Calculated properties

Task: estimate the AM05 result for TiCo<sub>2</sub>P<sub>2</sub> in P-3m1, trigonal (remark: doubtful: the average over energy may be far from the value at the Fermi level itself, and can even change the other way).
Answer: mean density of states in a window of roughly ±0.4 eV centred on E<sub>F</sub> 0.741 states/eV per atom

Q: What does r²SCAN give for OsRuAl<sub>4</sub> in Pmc2<sub>1</sub>, orthorhombic (1/1 superlattice)?
A: The mean density of states in a window of roughly ±0.4 eV centred on E<sub>F</sub> is 0.362 states/eV per atom.

Q: What does LDA give for Pd<sub>2</sub>Si in Fm-3m, cubic?
A: The mean density of states in a window of roughly ±0.4 eV centred on E<sub>F</sub> is 0.486 states/eV per atom.

Task: estimate the OFR2 result for HfZrGa<sub>2</sub>Sn<sub>4</sub> in Cmmm, orthorhombic (1/1 superlattice) (remark: doubtful: differences from other cells or methods may come from unequal k-meshes, smearings or other settings).
Answer: mean density of states in a window of roughly ±0.4 eV centred on E<sub>F</sub> 0.593 states/eV per atom

Task: estimate the r²SCAN result for Nb<sub>5</sub>RuSi<sub>2</sub> in P-4m2, tetragonal.
Answer: mean density of states in a window of roughly ±0.4 eV centred on E<sub>F</sub> 0.490 states/eV per atom

Task: estimate the r2SCAN+rVV10 result for TaNb3Co2Ni2 in Cm (2 + 2 superlattice).
Answer: mean density of states in a window of roughly ±0.4 eV centred on E<sub>F</sub> 0.827 states/eV per atom

Task: estimate the GGA-PBEsol result for CoNiAu<sub>2</sub>Cu<sub>2</sub>In<sub>2</sub> in Pmmm, orthorhombic (2/2 superlattice) (remark: not the ground state).
Answer: mean density of states in a window of roughly ±0.4 eV centred on E<sub>F</sub> 0.566 states/eV per atom, electron spin polarization in an energy window around E<sub>F</sub> -22.83 % and highest spin moment of any atom 0.700 μ_B

Task: estimate the LDA result for A15 V<sub>3</sub>Si.
Answer: mean density of states in a window of roughly ±0.4 eV centred on E<sub>F</sub> 1.266 states/eV per atom